We ran binary-encounter-Bethe (BEB) theory on G0W0 levels//ωB97X-D3(BJ) on gaseous ZnCl2(NHMe2) (name: dichloro(dimethylamine)zinc) (remark: not checked against measurements) and found that its electron energy at the ionization cross section maximum is 78 eV.
We ran r2SCAN+rVV10 on rescaled rev-vdW-DF2 geometries on Cu in place of one Ti atom 0.4 Å below the Si/Ti-terminated TiSi(210) surface (axes b < c < a) (remark: the same calculation in rev-vdW-DF2 missed its lab check on pure metals) and found that its reaction energy ΔE for host + Cu(s) → Cu-substituted host + Ti(s) is 1.51 eV and its energy change on moving the impurity to this site from an equivalent site 5.1 Å below the surface is -1.60 eV.
We ran r2SCAN+rVV10//rev-vdW-DF2 on the reaction Ni(dmap)2* → Ni(CH3N(CH3)CH2C(CH3)O)(dmap)* + H* on Ni/Si-terminated NiSi(111) precovered with 3.9 I per nm² (1.54 nm² cell, dmap: 1-dimethylamino-2-propoxide) (remark: the same calculation in rev-vdW-DF2 missed its lab check on clean surfaces' barriers; the saddle has no imaginary mode on a rigid slab) and found that its forward barrier E_a,fwd, referenced to the adsorbed reactant is 2.24 eV.
When a C atom (in C6H8N, which has no bond to the surface; bonded to H and 2 C; one of 5 alike) of reacted aniline (turned into C6H8N (with H from the slab, with no bond to the surface)) on hydroxyl-covered α-Al2O3(0001) bearing 5.1 bridging and 5.1 terminal OH per nm² (coverage 0.73 per nm²) is calculated with r2SCAN ΔSCF on r2SCAN+rVV10 geometries (remark: not checked against measurements; other products may be lower), the core-level C 1s binding-energy shift relative to C bonded to H and 2 C in gaseous aniline, a mean over 5 such atoms is 1.35 eV, the initial-state part of the C 1s shift (relative to C bonded to H and 2 C in gaseous aniline, a mean over 5 such atoms) is 1.90 eV and the final-state (screening) part of the C 1s shift (relative to C bonded to H and 2 C in gaseous aniline, a mean over 5 such atoms) is -0.55 eV.
When the etch step *OH + *OH → *O + H2O(g) (H2O forming from OH and a neighbouring OH; once the site has reacted with 2 HF) on m-HfO2(-111), clean surface (1.31 nm² cell) is calculated with r2SCAN+rVV10 (remark: the initial surface may have a lower form; the reference surface relaxed to a lower form; the saddle covers only a later part of the step), the zero-point correction to the activation barrier is -0.13 eV.
We ran G0W0@r2SCAN + r2SCAN+rVV10 relaxation energies on Rh on Ge's site in Ge4Se3S (P-1) (an ordered alloy, on the 2i site with 1 S + 2 Se neighbours at a mean 2.53 Å) (remark: less sure for a partly filled d or f shell; a lower state may be missing; a charge may not be stable; not converged with the cell's size; not checked against measurements) and found that its charge-state transition level (−1/−2) referenced to the VBM is 1.16 eV.
When an O vacancy with added N near the interface of amorphous Al2O3 on β-Ga2O3(-201) (0.7 Å into the amorphous Al2O3 from interface 2) is calculated with r²SCAN (remark: one site in one model; shallow levels aren't counted; includes a wider rearrangement of the stack; a more oxidized form may be more stable), the thermodynamically stable charge state with Fermi level at the valence band edge of β-Ga2O3 is 5 e and the stable charge state at E_F = CBM of β-Ga2O3 is -1 e.
When yttrium diffusion by exchange with a vacancy in Zr (P6_3/mmc) (on Zr's site, paired with a vacancy of Zr) is calculated with r²SCAN (remark: not checked against measurements), the migration barrier within the (001) plane is 0.76 eV, the upper bound on the migration barrier for three-dimensional diffusion is 0.78 eV, the E_saddle,max (solute hops) − E_min (solute–vacancy pair) is 0.46 eV and the E_b(solute–vacancy), with E_b > 0 for attraction is 0.16 eV.
When H-MoSTe (Te/Mo/S, bottom to top) atop monolayer MoSe2, AbA BcB stacking (sites lettered from the bottom, anions in capitals, strained to a common lattice) is calculated with optB86b-vdW (remark: not checked against measurements; sensitive to the choice of valence shells), the vertical distance between the nearest atomic planes of adjacent layers is 3.401 Å.
We ran HSE06 on r2SCAN geometries on an H atom (of a hydroxyl; nearest O at 0.974 and 2.10 Å; its O has Zn at 2.16 Å (which has 4 O), Zn at 2.19 Å (4 O), Zn at 2.19 Å (4 O)) at interstitial H (charge -1; as a hydroxyl; nearest metals Zn at 2.3 Å, Zn at 2.5 Å, Zn at 2.8 Å, Zn at 3.0 Å and Zn at 3.4 Å) in Ga-Zn-O in the amorphous phase (Ga:Zn at. ratio 1:5) (remark: such values missed their lab check, which had only other elements; a learned potential made the glass; metals trap two of the electrons, and in HSE06 such forms are almost never as stable as charge +1; includes a lasting rearrangement of the glass) and found that its ²H quadrupolar coupling constant (C_Q) is 0.280 MHz and its quadrupole asymmetry parameter η is 0.03.
When an In atom (with a share of the trapped electrons; neighbours O at 2.26, 2.32, 2.33 and 2.51 Å; nearest metal Zn at 2.93 Å; 1.63 Å from the defect) at an O vacancy (charge 0; the missing O was bonded to 1 In, 1 Ga and 1 Zn; nearest metals Zn at 1.5 Å, In at 1.6 Å, Ga at 2.6 Å, Ga at 3.3 Å and In at 3.7 Å) in amorphous InGaZnO4 (cooled at 3 K/ps) is calculated with HSE06 on r2SCAN geometries (remark: such values missed their lab check, which had only other elements; a learned potential made the glass), the C_Q(¹¹⁵In) is -261 MHz and the quadrupole asymmetry parameter η is 0.32.
When an O atom (bonded to 1 In and 3 Zn; to 2 In and 2 Zn without the defect; 1.85 Å from the defect) at interstitial H (charge -1; as a hydroxyl; nearest metals Zn at 2.3 Å, Zn at 2.5 Å, Zn at 2.5 Å, Zn at 2.5 Å and In at 2.8 Å) in In-Zn-O in the amorphous phase (In:Zn at. ratio 1:5) is calculated with r²SCAN (remark: such values missed their lab check; a learned potential made the glass; it may ionize in a larger cell; metals trap two of the electrons, and in HSE06 such forms are almost never as stable as charge +1; includes a lasting rearrangement of the glass), the ¹⁷O C_Q is 2.84 MHz and the quadrupole asymmetry parameter η is 0.16.
We ran ωB97M-V/SMD//B3LYP-D4 on the aqueous cleavage of the Zr-O bond of Zr(OH)2F-OZr(OH)3 (a cluster model of ZrO2) by HF (3 further explicit waters, etchant at 1 mol/L, a path on which the metal first binds the new group) (remark: this method missed its lab check; the metal has fewer neighbors than in many solids, so may react far more easily than its film; the metal may hold too few waters; ωB97M-V's barriers on metals are below measured ones; forms with a further bridge, which can be much lower, were left out) and found that its contribution of the gas-phase electronic energy to Δ‡G at T = 25 °C is -7.4 kJ/mol, its continuum solvation component of the Gibbs free energy barrier at 25 °C is 74.9 kJ/mol, its zero-point energy contribution to the Gibbs free energy of activation at 25 °C is -12.2 kJ/mol, its thermal contribution to the activation enthalpy (excluding zero-point energy) at 25 °C is -5.4 kJ/mol and its entropic contribution (−TΔS‡) to the Gibbs free energy of activation at 25 °C is 9.8 kJ/mol.
When the tetragonal polymorph of HfO2 (P42/nmc) with 3.12% of its cation sites taken by Y and 3.12% by V (stress-free, one quasi-random Hf30YVO64 cell) is calculated with GGA-PBEsol (remark: the same calculation in r2SCAN+rVV10 missed its lab check; the tetragonal cell is distorted, and is tetragonal only on average), the ΔE vs. Pca2_1 is 31.7 meV per formula unit.
When a Ga atom (bonded to 4 O; 3.77 Å from the defect) at an O vacancy (charge +2; the missing O was bonded to 3 In and 1 Ga; nearest metals In at 2.1 Å, Ga at 2.4 Å, In at 2.5 Å, In at 2.7 Å and Ga at 3.3 Å) in In-Ga-O in the amorphous phase (In:Ga at. ratio 3:1) is calculated with r²SCAN (remark: such values missed their lab check; a learned potential made the glass; the sign means little, as η is near 1), the ⁷¹Ga quadrupolar coupling constant C_Q is -6.0 MHz and the quadrupole asymmetry parameter η is 0.92.
When the aqueous conversion of [Ga(C7H4O3)(H2O)4]⁺ (octahedral, singlet, ligand bound by 1 carboxyl O and 1 phenolic O) to [Ga(C7H5O3)(OH)(H2O)4]⁺ (octahedral, singlet, ligand bound by 1 carboxyl O, protonated at phenolic O) (balanced by liquid water; ligand, in any protonation state: salicylate) is calculated with ωB97M-V/SMD//B3LYP-D4 with no outer waters (remark: not checked against measurements), the standard Gibbs free energy change at 25 °C is 22.0 kJ/mol.
When a parallel bilayer of GeI2 along the sliding pathway from AbC/AbC to AbC/BcA stacking (sites lettered from the bottom, anions in capitals) is calculated with rev-vdW-DF2 (remark: not checked against measurements; sensitive to the choice of valence shells), the E_b (AbC AbC) is 13.70 meV/Å^2, the ΔE_slide out of AbC AbC stacking is 19.03 meV per unit cell, the area-normalised sliding barrier from the AbC AbC stacking is 1.228 meV/Å^2, the sliding barrier starting from the AbC BcA stacking configuration is 13.99 meV per unit cell and the peak interlayer shear stress out of AbC AbC stacking is 248 MPa.
When the surface reaction Ru(CO)5(ad) → Ru(CO)4(ad) + CO(ad) on Al-terminated RuAl(100) after deposition of 14.9 Al atoms/nm² (1.61 nm² cell) is calculated with optB88-vdW//rev-vdW-DF2 (remark: the same calculation in rev-vdW-DF2 missed its lab check on clean surfaces' barriers; an adsorbed state may be short-lived; the surface itself rearranges; the layer is metastable; further bonds break past the saddle), the forward barrier E_a,fwd, referenced to the adsorbed reactant is 0.15 eV.
We ran rev-vdW-DF2 on an ordered monolayer of the phosphonic acid C18H39O3P (R-PO(OH)2 → RPO3* + H2, R = octadecyl) on pristine (110) facet of Ta (5.21 molecules per nm², 2 per cell) (remark: not checked against measurements) and found that its average reaction energy per adsorbate (uncoated surface and gas as reference, negative = favourable) is -5.00 eV, its reaction energy per unit area relative to the uncoated surface and gas-phase molecules (negative = favorable) is -26.1 eV/nm² and its bare-substrate work function is 5.04 eV.
When pyridine adsorbed on bare NiO(100) (coverage 0.73 per nm², intact) is calculated with r2SCAN+rVV10 (remark: no Hubbard U), the closest bonding distance of adsorbate N to surface Ni is 2.04 Å.
When an O atom (bonded to 2 In and 1 Zn; 3.81 Å from the defect) at interstitial H (charge -1; as a hydroxyl; nearest metals Zn at 2.3 Å, Zn at 2.4 Å, Zn at 2.4 Å, In at 2.7 Å and Zn at 2.8 Å) in amorphous In-Zn oxide (In:Zn = 1:3) is calculated with LAK on r2SCAN geometries (remark: such values missed their lab check; a learned potential made the glass; it may ionize in a larger cell; metals trap two of the electrons, and in HSE06 such forms are almost never as stable as charge +1; includes a lasting rearrangement of the glass), the ¹⁷O C_Q is -3.70 MHz.
We ran r2SCAN+rVV10 on the band of the Si-H stretch of SiH bonded to three Si (one mode per cell) at the reacting site after the step SiH3Cl(g) → SiH2Cl* + H* (at the two atoms of one dimer (bare Si and bare Si)) on clean, 2×1-reconstructed (001) face of silicon (2.4 nm² cell) (remark: not checked against measurements; the product may have lower forms) and found that its IR intensity per cell from the dynamic dipole normal to the surface is 9.3 km/mol.
When an In atom (bonded to 5 O; 3.96 Å from the defect) at an O vacancy holding one H (charge -1; as H on metal; the missing O was bonded to 1 In, 1 Ga and 1 Zn; nearest metals Ga at 1.5 Å, In at 1.9 Å, Zn at 2.4 Å, Ga at 3.4 Å and Ga at 3.6 Å) in amorphous indium gallium zinc oxide with an atomic ratio of In:Ga:Zn = 2:1:1 is calculated with HSE06 on r2SCAN geometries (remark: such values missed their lab check, which had only other elements; a learned potential made the glass; it may ionize in a larger cell; metals trap two of the electrons, and in HSE06 such forms are almost never as stable as charge +1), the C_Q(¹¹⁵In) is 130 MHz.
When cleavage through a sheet of Co on Ru sites in the (0001) plane of Ru (P63/mmc) (5.26 Co per nm² or 1 per 3 primitive cells of the plane, neutral cell, cut between atomic planes 2.13 Å apart) is calculated with RPBE on rescaled r2SCAN geometries (remark: not checked against measurements; may be of another magnetic state), the Griffith work of fracture after relaxation (both fracture surfaces together) is 4.62 J m⁻².
When diffusion of H within the plane of the Σ3 (112)/[1-10] symmetric tilt GB of FCC Al is calculated with RPBE (remark: the same calculation in r2SCAN missed its lab check), the E_segr vs the solute in its ground-state site in bulk Al (<0 = bound) is -0.25 eV.
We ran r2SCAN+rVV10//rev-vdW-DF2 on the reaction Ti(N(CH3)2)3(Cp)* → Ti(N(CH3)2)3* + (Cp)* on Si-terminated C49-TiSi2(021) (axes a < c < b) (remark: the same calculation in rev-vdW-DF2 missed its lab check; only an estimate, as no saddle converged) and found that its forward barrier E_a,fwd, referenced to the adsorbed reactant is 0.86 eV and its transition-state energy referenced to the vapour-phase reactant is -0.54 eV.
We ran r2SCAN+rVV10 on InMe3 adsorbed on Ge(111), with one H on each top Ge atom (coverage 0.80 per nm², intact) (remark: at best metastable, as a reacted form is lower in r2SCAN+rVV10) and found that its q_ads (Bader, net) is -0.05 e and its VL shift upon adsorption is 0.20 eV.
When a free-standing 1.89 nm thick (001) film of Pt2Si (I4/mmm) (13 atomic layers, both faces Si-terminated, 300 K, current along [110]) is calculated with r²SCAN (remark: not checked against measurements), the ballistic conductance per unit width at E − E_F = -0.2 eV is 10.8 G₀/nm, the ballistic conductance per unit width at E − E_F = -0.1 eV is 10.4 G₀/nm, the ballistic conductance per unit width at E − E_F = +0.1 eV is 10.4 G₀/nm and the ballistic conductance per unit width at E − E_F = +0.2 eV is 10.3 G₀/nm.
When a C atom (in C6H18N3Sn; bonded to 3 H and N; one of 6 alike) of reacted Sn(NMe2)4 (split into C6H18N3Sn (on Ta) and C2H6N (on Ta)) on bare cubic TaN(100), distorted (coverage 0.65 per nm²) is calculated with PBEsol ΔSCF on r2SCAN+rVV10 geometries (remark: not checked against measurements; the thin slab distorts; the surface is metastable, as it has a lower form; the slab is probably too thin, so it may be 0.4 eV off; other products may be lower), the Fermi-referenced carbon 1s binding energy plus the adsorbate-free surface's work function, minus the 1s binding energy of carbon bonded to 3 H and N in gaseous Sn(NMe2)4 is -1.41 eV.
We ran r2SCAN on HSE06 geometries on a lithium–oxygen defect pair (Li(Ga)–O(N)) in wurtzite GaN (P6_3mc) (charge +1, spin 1, about C1 symmetry, nucleus: Ga with 4 N at 1.92 to 1.95 Å, 1.95 Å from the atom with the most spin) (remark: the isotropic part lacks core polarization; in a test radical the isotropic part was over 25% off the all-electron value) and found that its gallium-69 contact hyperfine constant is -51.1 MHz and its anisotropic part (A∥ − a_iso)/2 of the ⁶⁹Ga hyperfine interaction is 0.99 MHz.
When a regular Si atom (as a self-trapping site) near the interface of SiO2 on Si(001) (model 2) (4.9 Å into the amorphous SiO2 from interface 2, at a site bonded to 4 O) is calculated with HISS (remark: one site in one model; shallow levels aren't counted), the q for all E_F within the Si band gap is 0.00 e.
We ran RPBE on rescaled r2SCAN geometries on I trapped at a vacancy of Al in AlNi3 (Pm-3m) (I next to 12 Ni) (remark: not checked against measurements; run without spin, though r2SCAN would give the crystal moments; the lowest interstitial has a host atom off its site, which may take a high barrier to reach; in the undisturbed crystal it would dissolve less, bind to vacancies much more strongly and perhaps move faster; the small cell strains the interstitial, raising its energy) and found that its vacancy trapping energy of interstitial iodine neglecting zero-point energy (positive when trapping is favorable) is 5.77 eV and its energy released when the vacancy captures an interstitial I atom (positive if exothermic, with r²SCAN zero-point correction) is 5.77 eV.